Calculated properties

compound & system & functional & remark & result \\
\hline
CCHCHCHCHC/RuSi(110) (CsCl-type, Ru/Si-terminated) & - & RPBE//rev-vdW-DF2 & the same calculation in rev-vdW-DF2 missed its lab check & formation energy (against CH4(g) and H2(g)) 9.63 eV \\
N on O's site in amorphous InGaZnO4 of low density (4.75 g/cm³) & at an O site originally bonded to Ga at 1.84 Å, Ga at 2.02 Å, In at 2.25 Å, Zn at 2.35 Å, Fermi level at the conduction band minimum, against ½N2 and ½O2 & HSE & a learned potential made the glass; not checked against measurements, and a related check on crystals missed; a single hole may be bound too weakly; one site in one model & formation energy (charge 0) 4.70 eV \\
interstitial O in amorphous In-Ga-Zn-O with an In:Ga:Zn atomic ratio of 2:1:3 & at a site where it rests at charge 0 as a peroxide ion, with O bonded to Zn at 2.01 Å, Zn at 2.01 Å, Zn at 2.05 Å, and O bonded to Zn at 1.92 Å, In at 2.20 Å, Fermi level at the conduction band minimum, against ½O2 & HSE & a learned potential made the glass; not checked against measurements, and a related check on crystals missed; a single hole may be bound too weakly; one site in one model & formation energy (charge -1) 0.30 eV \\
Ti(CH3)Cp2 adsorbed on Si-terminated C49-TiSi2(021) (axes a < c < b) & - & r2SCAN+rVV10//rev-vdW-DF2 & the same calculation in rev-vdW-DF2 missed its lab check; some starts fell apart, so it may be short-lived & formation energy (against Ti(s), CH4(g) and H2(g)) 10.82 eV \\
cyclic C(CH2CH3)CH2CH2CH2CH2CH2 adsorbed on the Mo(110) surface & - & r2SCAN+rVV10//rev-vdW-DF2 & the same calculation in rev-vdW-DF2 missed its lab check & formation energy (against CH4(g) and H2(g)) 5.36 eV \\
adsorbed SiH2F on Ru(0001) & - & optB88-vdW//rev-vdW-DF2 & the same calculation in rev-vdW-DF2 missed its lab check; some starts fell apart, so it may be short-lived & formation energy (against HF(g), SiH4(g) and H2(g)) -3.44 eV \\
Si vacancy near the interface of pseudomorphic Si0.5Ge0.5 on Si(001) & 2.1 Å into the Si0.5Ge0.5 from interface 1, at a site bonded to 2 Ge + 2 Si, Fermi level at the VBM of Si0.5Ge0.5, against Si & HISS & one site in one model; a nearby site is lower; a lower state of another sort isn't counted; not checked against measurements & formation energy (charge 0) 3.99 eV \\
Si on C's site near the interface of SiO2 on 4H-SiC(1-100) & 0.2 Å into the amorphous SiO2 from interface 1, at a site bonded to 1 O + 3 Si, Fermi level at the VBM of 4H-SiC, against Si and graphite & HSE & one site in one model; includes a wider rearrangement of the stack; not checked against measurements & formation energy (charge +2) 0.29 eV \\
Cl-doped amorphous In-Ga-O (one Cl_O, In:Ga = 3:1) & at an O site originally bonded to Ga at 1.84 Å, Ga at 1.98 Å, In at 2.24 Å, In at 2.43 Å, Fermi level at the conduction band minimum, against ½Cl2 and ½O2 & HSE & a learned potential made the glass; not checked against measurements; one site in one model; includes a lasting rearrangement of the glass & formation energy (charge +1) 1.88 eV; formation energy (charge -1) 2.88 eV \\
cyclo[CCHCHCHCH] adsorbed on Rh(111) precovered with 9.9 O per nm² & 1.01 nm² cell & optB88-vdW//rev-vdW-DF2 & the same calculation in rev-vdW-DF2 missed its lab check on clean surfaces; the layer rearranges into a higher form than its reference, and a lower one may exist; the search may have missed a lower arrangement of the layer & formation energy (against CH4(g) and H2(g)) 6.24 eV; change in adsorption energy from the clean surface (positive if weaker) 1.34 eV \\
NH2* on Si-terminated NbSi2(10-12) & - & r2SCAN+rVV10//rev-vdW-DF2 & the same calculation in rev-vdW-DF2 missed its lab check & formation energy (against NH3(g) and H2(g)) -1.39 eV \\
Ta(CH3)2NCl2 on N-terminated ε-TaN(10-11) & - & rev-vdW-DF2 & this method missed its lab check; some starts fell apart, so it may be short-lived & formation energy (against Ta(s), CH4(g), HCl(g), NH3(g) and H2(g)) -4.48 eV \\
F on O's site in amorphous In-Ga-Zn oxide (In:Ga:Zn = 10:1:1) & at an O site originally bonded to In at 2.15 Å, In at 2.15 Å, In at 2.21 Å, In at 2.21 Å, Fermi level at the conduction band minimum, against ½F2 and ½O2 & HSE & a learned potential made the glass; not checked against measurements; one site in one model & formation energy (charge +1) -0.82 eV; formation energy (charge -1) 3.01 eV \\
oxygen vacancy near the interface of silicon (111) with SiO2 & 5.1 Å into the amorphous SiO2 from interface 2, at a site bonded to 2 Si, Fermi level at the VBM of Si, against O2 molecules & r²SCAN & one site in one model; not checked against measurements & formation energy (charge 0) 5.46 eV \\
interstitial Cl in non-crystalline Ga-Zn oxide of metal ratio Ga:Zn = 1:1 & at a site where it rests at charge -1 as a chloride ion, with Cl bonded to Zn at 2.34 Å, Ga at 2.58 Å, Zn at 2.79 Å, Fermi level at the conduction band minimum, against ½Cl2 & r²SCAN & a learned potential made the glass; not checked against measurements; one site in one model & formation energy (charge -1) -1.12 eV \\
adsorbed CHCHCCHCHCHC on Pt(111) & - & r2SCAN+rVV10//rev-vdW-DF2 & the same calculation in rev-vdW-DF2 missed its lab check & formation energy (against CH4(g) and H2(g)) 7.15 eV \\
adsorbed CH2CHCCH2 on Ir(211) & - & optB88-vdW//rev-vdW-DF2 & the same calculation in rev-vdW-DF2 missed its lab check & formation energy (against CH4(g) and H2(g)) 2.44 eV \\
SiH2N(C(CH3)(NCH(CH3)2))(CH(CH3)2) adsorbed on Ni/Si-terminated NiSi(010) (axes b < a < c) & - & RPBE//rev-vdW-DF2 & the same calculation in rev-vdW-DF2 missed its lab check & formation energy (against CH4(g), NH3(g), SiH4(g) and H2(g)) 7.59 eV \\
F on O's site in amorphous In-Zn oxide (In:Zn = 1:3) & at an O site originally bonded to Zn at 1.95 Å, Zn at 1.99 Å, Zn at 2.04 Å, In at 2.08 Å, Fermi level at the conduction band minimum, against ½F2 and ½O2 & HSE06 (relaxed in HSE06) & a learned potential made the glass; not checked against measurements; one site in one model; may include the glass's own relaxation & formation energy (charge +1) -0.87 eV \\
SiH3SiH adsorbed on Si-terminated ZrSi2(021) (axes c < a < b) & - & RPBE//rev-vdW-DF2 & the same calculation in rev-vdW-DF2 missed its lab check; a bond is so stretched that an adsorbate may be little more than its pieces & formation energy (against SiH4(g) and H2(g)) -0.36 eV \\
C2* on Al-terminated Al3Ta(110) & - & optB88-vdW//rev-vdW-DF2 & the same calculation in rev-vdW-DF2 missed its lab check & formation energy (against CH4(g) and H2(g)) 3.90 eV \\
interstitial O in amorphous In-Ga oxide (In:Ga = 2:1) & at a site where it rests at charge 0 as a peroxide ion, with O bonded to Ga at 2.02 Å, Ga at 2.02 Å, In at 2.30 Å, and O bonded to In at 2.20 Å, In at 2.21 Å, Fermi level at the conduction band minimum, against ½O2 & HISS & a learned potential made the glass; not checked against measurements, and a related check on crystals missed; one site in one model & formation energy (charge 0) 0.81 eV; formation energy (charge -2) -1.50 eV \\
Co(tmeda)Cl adsorbed on Co/Si-terminated CoSi(100) precovered with 15.4 Si per nm² & 1.56 nm² cell, tmeda: tetramethylethylenediamine & optB88-vdW//rev-vdW-DF2 & the same calculation in rev-vdW-DF2 missed its lab check on clean surfaces; the surface itself rearranges; an adsorbed state may be short-lived; the layer is metastable & formation energy (against Co(s), CH4(g), NH3(g), HCl(g) and H2(g)) 2.93 eV \\
an O vacancy in amorphous In-Ga-Zn oxide (In:Ga:Zn = 3:1:2) & mean over 3 sites with 2 In + 1 Ga + 1 Zn around the O site, Fermi level at the conduction band minimum, against ½O2 & HSE & a learned potential made the glass; not checked against measurements; some of its traps are shallow in r2SCAN, and may ionise in a larger cell & formation energy (charge 0) 3.18 eV \\